Calculations on GaAlN2 (Pna21) (face: (0 1 0)) with a search for surface states (r2SCAN) yield a calculated surface band gap of 3.13 eV.
With a search for surface states (r2SCAN), we obtain for orthorhombic BeSiN2 (Pna21) (face: (1 0 0)) a calculated surface band gap of 2.84 eV.